Calculated properties

When Ba3Ca3Bi2SbH3 in R32 (at 8 GPa) is calculated with MACE-MPA-0 (machine-learned potential), the volume is 24.7 Å³ per atom.
We ran SCAN+rVV10 on RhClI2 in C2/m and found that its hole mass (harmonic mean over directions) is 1.348 m_e.
When B1 Sb2 Ti6 in P-62m is calculated with DFT (PBEsol) (remark: doubtful), the phonon-limited resistivity at 300 K is 54.8 μΩ cm.
We ran CHGNet 0.3.0 (machine-learned potential) on Ru2Co2Ni in P2/m (-3% biaxial strain in the (001) plane) and found that its energy relative to the unstrained cell is 30.35 meV/atom and its mean in-plane stress, positive in tension is -13.97 GPa.
When Te4 V2 Zn1 in C2/m is calculated with HSE06 hybrid DFT, the calculated band gap is 0.00 eV.
We ran DFT (PBEsol) on Cl2 Fr2 K2 O1 in I4/mmm and found that its highest zone-centre vibration of the computed cell is 264.1 cm⁻¹.
We ran r2SCAN meta-GGA on In1 S1 Te1 Y1 in R3m (remark: doubtful) and found that its electron effective mass is 0.96 electron masses.
When P1 Se4 Y1 in P-1 (external pressure of 1.5 GPa) is calculated with rVV10 (remark: without LO-TO splitting), the highest zone-center phonon is 433 cm⁻¹.
When Ca2 O7 V2 in C2/m is calculated with DFT (PBEsol), the elastic Debye temperature is 429.3 K.
When GaO in Imm2 is calculated with HSE06 hybrid DFT, the calculated smallest direct gap is 2.831 eV.
We ran mBEEF on C1 Hf2 In1 in R3m (remark: doubtful: it includes the strain energy of another functional's geometry) and found that its formation energy is -0.78 eV per atom.
We ran r²SCAN+D3(BJ) on S1 Si1 Te1 in R-3m (remark: without LO-TO splitting) and found that its highest zone-center phonon is 437 cm⁻¹.
When Ca1 Co2 Si2 in I4/mmm is calculated with WC, the density of states within about 0.2 eV of the Fermi level is 0.430 states/eV per atom.
We ran DFT (PBEsol) on Hf2 Ir1 O8 V1 in Cmm2 (remark: without LO-TO splitting) and found that its highest zone-center phonon is 788 cm⁻¹.
When Ag5 In1 in R32 is calculated with HSE03, the volume is 18.3 Å³ per atom.
We ran MS0 on Nb2 Ru1 in P-3m1 and found that its volume is 16.2 Å³ per atom.